When the aqueous equilibrium [B(C4H4O6)(OH)] + H2O ⇌ [B(C4H4O6)(OH)2]⁻ + H⁺ (ligand, in any protonation state: L-tartrate) is calculated with r²SCAN-D4/SMD//B3LYP-D4 with no outer waters and a literature proton hydration energy (remark: the same calculation in ωB97M-V/SMD missed its lab check; the method's mean absolute error on like measurements is 4.0 log units), the pKa at 25 °C is -0.5.
We ran HSE06 hybrid DFT on a near-interfacial H_i defect in a heterostructure of a-Al<sub>2</sub>O<sub>3</sub> on bixbyite In<sub>2</sub>O<sub>3</sub>(001) (depth 2.1 Å in bixbyite In<sub>2</sub>O<sub>3</sub> (from interface 1), 1 O neighbours at q = +1, 1 In neighbours at q = -1) (remark: one site in one model; one charge is only metastable; not converged with the cell's size; its depth differs with its charge; this method missed its lab check; includes rebonding) and found that its mass-weighted displacement ΔQ between the charge states (+1/-1) is 9.3 amu^½ Å.
When the etch step (*Ge)(*Si)GeF2 + HF(g) → (*Si)GeF3 + *GeH (HF breaking the Ge-Ge back bond; once the site has reacted with 1 F2) on (100) surface of Si<sub>0.5</sub>Ge<sub>0.5</sub> in the 2×1 reconstruction with one F at each end of every dimer (Ge site (starting bonds F 1.72, F 1.78, Si 2.40, Ge 2.43 Å) whose 2.43 Å bond is broken, cell area 1.22 nm²) is calculated with rev-vdW-DF2//r²SCAN+rVV10 (remark: not checked against measurements; one random arrangement of the alloy), the adsorption energy before reaction (negative if bound) is -0.48 eV and the reaction energy (from the separated reactants to the product) is 0.14 eV.
When CH<sub>3</sub>CH<sub>2</sub>CH<sub>2</sub>CH<sub>2</sub>* on Al/Cu-terminated θ-CuAl<sub>2</sub>(101) is calculated with rev-vdW-DF2 (remark: this method missed its lab check), the formation energy (against CH4(g) and H2(g)) is 2.05 eV.
When an ordered monolayer of the amine C6H7N (R-NH2 → RNH2*, R = phenyl) on bare monoclinic ZrO2(001) (2.48 molecules per nm², 2 per cell) is calculated with optB88-vdW on rev-vdW-DF2 geometries (remark: not checked against measurements; the surface may rebuild to a lower form; includes a rearrangement of the surface), the reaction energy per molecule (from the uncoated surface and the gas, negative if favourable) is -1.79 eV.
When Ir substituting for Si (IrSi) in beta-SiC (3C polytype, charge 0, spin 1/2, about Cs symmetry, nucleus: C with 4 Si at 1.88 to 1.89 Å, 4.77 Å from the atom with the most spin, mean of 2 alike, the 4th highest in isotropic coupling's size of 4 such) is calculated with HSE06 hybrid DFT (remark: probably depends on the cell's size), the principal ¹³C hyperfine value (smallest in size) is 10.1 MHz, the principal ¹³C hyperfine value (middle in size) is 10.2 MHz, the principal ¹³C hyperfine value (largest in size) is 12.2 MHz and the core-polarization part of the isotropic ¹³C hyperfine coupling is -0.36 MHz.
When WS<sub>2</sub> (2H polytype, P63/mmc) containing 7.7×10²⁰ Ru atoms per cm³ on 4.17% of its W lattice sites (bulk layered crystal, periodic array of neutral dopants, at the undoped r2SCAN+rVV10 lattice, site symmetry mm2) is calculated with r²SCAN+rVV10 (remark: not checked against measurements; another form is close in energy, and other methods may prefer it), the mean nearest-neighbor distance of Ru is 2.378 Å, the shortest nearest-neighbor distance of Ru is 2.317 Å, the longest nearest-neighbor distance of Ru is 2.409 Å, the displacement of Ru from the lattice site is 0.27 Å, the mean nearest-neighbor distance of the replaced atom in the undoped host is 2.409 Å and the mean linear lattice strain if the cell were freed is 0.022 %.
We ran HSE06 hybrid DFT on Cu substituting for Hf (CuHf) in ordered Hf<sub>0.5</sub>Zr<sub>0.5</sub>O<sub>2</sub> (Cmmm, no. 65) (remark: this charge state isn't settled) and found that its distance from the Cu atom to its nearest neighbour, O (charge +2) is 1.86 Å, its displacement of the Cu atom from the lattice site (charge +2) is 0.36 Å, its distance from the Cu atom to its nearest neighbour, O (charge -1) is 2.04 Å, its displacement of the Cu atom from the lattice site (charge -1) is 0.00 Å, its distance from the Cu atom to its nearest neighbour, O (charge -2) is 2.06 Å and its displacement of the Cu atom from the lattice site (charge -2) is 0.01 Å.
When an O atom (bonded to 2 Hf at 1.95 to 1.99 Å with an angle of 108°; 4.0 Å from the defect's centre; 0.8 Å into the amorphous HfO2 from the interface) at a Se vacancy with added 2 H (charge -1; spin moment 1 μB; 2.0 Å into the monolayer WSe2 from the interface) in a stack of amorphous HfO2 on monolayer WSe2 is calculated with HSE06 on HSE06+D3(BJ) geometries (remark: one small model of the interface), the intrinsic-atomic-orbital (IAO) charge of O (ground state) is -0.76 e.
When the first reaction intermediate formed when H<sub>3</sub>PO<sub>4</sub> breaks the Zr-O bond of Zr(OH)<sub>3</sub>-OZr(OH)<sub>3</sub> (a model cluster for ZrO<sub>2</sub>) in water (4 further explicit waters, etchant at 1 mol/L, a path on which the metal first binds the new group; at this point: with the bond whole and a new group other than water on the metal) is calculated with ωB97M-V/SMD//B3LYP-D4, the Zr-O Wiberg bond order (bond to the leaving group) is 0.48, the intrinsic atomic orbital charge on the central Zr is 1.76 e and the intrinsic atomic orbital charge on the leaving O is -0.83 e.
We ran HSE06 hybrid DFT on an Al–Ta defect pair (AlHf–TaHf) in baddeleyite-type HfO<sub>2</sub> (lowest-energy configuration for each charge state) (remark: the supercell may bias an open shell's anisotropy; not checked against measurements) and found that its change in formation energy at a hydrostatic volume change of -1.5% (charge -1, Fermi level at the valence band top) is -105 meV, its change in formation energy at a hydrostatic volume change of +1.5% (charge -1, Fermi level at the valence band top) is 127 meV, its change in formation energy at -2% biaxial strain in the (001) plane (charge -1, Fermi level at the valence band top) is -436 meV, its change in formation energy at +2% biaxial strain in the (001) plane (charge -1, Fermi level at the valence band top) is 373 meV, its change in formation energy at -1% strain under uniaxial stress along [100] (charge -1, Fermi level at the valence band top) is -2 meV and its change in formation energy at +1% strain under uniaxial stress along [100] (charge -1, Fermi level at the valence band top) is 8 meV.
When interstitial oxygen near the interface between Si<sub>4</sub>O<sub>5</sub>N<sub>2</sub> and Si(001) (in a-Si<sub>4</sub>O<sub>5</sub>N<sub>2</sub>, 0.1 Å from interface 1, bonded to 2 Si when q = 0 and to 2 Si when q = -2, E<sub>F</sub> − E<sub>VBM</sub>(Si) = 0, O<sub>2</sub> molecular reference) is calculated with HSE06 hybrid DFT (remark: one site in one model; its rebonding leaves an atom further out short of a bond; not checked against measurements), the formation energy (charge -1) is 0.07 eV and the formation energy (charge -2) is 0.75 eV.
When InN:Si (P6_3mc, N_Si = 4.5×10²⁰ cm⁻³, substitutional on 1.39% of the In sublattice) (periodic neutral impurities, r2SCAN lattice of the undoped host, spin-orbit coupling neglected) is calculated with LAK on r²SCAN geometries (remark: not checked against measurements), the Fermi level above the conduction band edge (undoped host with as many electrons in rigid bands) is 1.178 eV and the density of states at the Fermi level (undoped host with as many electrons in rigid bands) is 1e+21 per eV per cm³.
We ran PBEsol ΔSCF on r²SCAN+rVV10 geometries on a C atom (in C2H5N; bonded to 2 H and N, and to 2 Co of the surface) of the adsorbed product of the step NMe2* → MeN=CH2* + H* (earlier: NMe2 is adsorbed alone) on pristine cobalt (0001) substrate (surface concentration Γ = 1.19 nm⁻²) (remark: its lab check passed, but had no case like this; the product may have lower forms) and found that its core-level C 1s binding energy (from the Fermi level, calibrated to one measured line) is 284.99 eV.
When interstitial H at the interfaces of SiO<sub>2</sub> with both polar surfaces of 4H-SiC (3.1 Å into a-SiO<sub>2</sub> from interface 2 (C-face 4H-SiC(000-1)/SiO<sub>2</sub>), coordinated by 1 O in charge state +1, by 1 O in charge state -1) is calculated with HSE06 hybrid DFT (remark: one site in one model; its rebonding leaves an atom further out short of a bond; the H stays a proton, with its electrons on the stack's own atoms; this method missed its lab check), the isotropic C-13 hyperfine coupling of the atom with the most spin (charge state 0) is 100.5 MHz.
When an O atom (bonded to 3 In and 1 Ga; 3.55 Å from the defect) at an O vacancy (charge 0; the missing O was bonded to 2 In and 1 Ga; nearest metals Ga at 1.6 Å, In at 1.9 Å, In at 2.6 Å, Ga at 3.1 Å and In at 3.6 Å) in amorphous In-Ga oxide (In:Ga = 2:1) is calculated with r2SCAN meta-GGA (remark: such values missed their lab check; a learned potential made the glass), the quadrupole coupling C_Q of ¹⁷O is -2.12 MHz and the field-gradient asymmetry η is 0.71.